* MgZnSn2O6 (R3): DFT (r2SCAN) lowest optical phonon at the zone centre (negative if imaginary) 129.1 cm⁻¹